First-principles data

SrMg2PtGa(100) slab [I4mm], 4.4 Å thick layer | r2SCAN (remark: doubtful) | density of states within about 0.2 eV of the Fermi energy: 0.485 states/eV per atom
Au2Ag7 [P-31m], point defect Pt_Ag (next to 10 Ag and 2 Au), 1 out of 21 | r2SCAN (remark: doubtful) | density of states within about 0.4 eV of the Fermi energy: 0.244 states/eV per atom
HfTaSe [P4/nmm] | rVV10 | lowest optical phonon frequency at Γ (imaginary shown as negative): 51.67 cm^-1
CdGa2SiAs4 [I-42m] | PBEsol | c33: 98.43 GPa | c44: 49.27 GPa | maximum zone-centre phonon frequency ω_max of the modelled cell: 385.9 cm^-1 | ν_VRH: 0.266 | polycrystalline longitudinal elastic wave velocity v_l: 4.779 km s⁻¹ | S-wave velocity of the polycrystalline material: 2.697 km s⁻¹
CsMgBr3 [P63/mmc] | LAK (remark: doubtful: it includes the strain energy of another functional's geometry) | ΔH_f: -2.02 eV/atom
Mg2InBi(100) slab [Pmmn], 13.3 Å thick layer | rev-vdW-DF2 (remark: doubtful: it includes the strain energy of another functional's geometry) | surface energy σ: 0.43 J/m²
Ba2HgSbBi [Cmc21], (100) surface, 7.4 Å film | HSE06 | calculated min. direct gap: 1.188 eV
SrAg2GeS4 [I222] | r²SCAN+SOC (remark: doubtful: it includes the strain energy of another functional's geometry) | ΔH_f: -0.90 eV/atom
MgPd8 [I4/mmm] | PBEsol | density of states within about 0.2 eV of the Fermi energy: 1.213 states/eV per atom | Hill shear modulus: 62.83 GPa | E_Hill: 168.9 GPa | c11: 285.1 GPa | c12: 100.0 GPa | c13: 156.6 GPa
AgSbOS [P4/nmm] | rev-vdW-DF2 | calculated VBM–CBM gap: 0.22 eV
In2PAs [Cm], (010) surface, 6.3 Å film | HSE12 | calculated min. direct gap: 1.659 eV
NbP2 (niobium diphosphide) [C2/m], (110) facet, 9.0 Å thick layer | LDA | work function φ: 5.26 eV
GaSF [R3m], 2D sheet, 1 monolayer | HSE06+D3(BJ) | calculated VBM–CBM gap: 4.77 eV
Ni2Ge [P63/mmc], Al substituting for Ni (14-fold site), 25% Al | LDA (VWN) | density of states within about 0.4 eV of the Fermi energy: 0.377 states/eV per atom
TaRh(001) slab [P4/nmm], 6.0 Å thick layer | PBEsol | surface energy σ: 3.35 J/m²
K6MnTe4 [P63mc], point defect V_Te (q = 0) (7-fold site), calculated in a cell of 44 atoms | HSE06 | calculated widest DOS gap near the Fermi level E_F: 1.520 eV | calculated HOMO-LUMO energy gap ΔE_HL: 0.728 eV | net spin magnetisation per cell: 20 μ_B | largest single-site spin moment (m_max): 4.785 μ_B